* low-density a-InGaZnO₄ (ρ = 4.75 g/cm³), O atom (bonded to 2 In and 2 Ga at 1.88 to 2.27 Å), non-defective cell, melt-quench realization 3: LAK on r²SCAN geometries (remark: such values missed their lab check; a learned potential made the glass) ¹⁷O quadrupolar coupling constant C_Q 2.50 MHz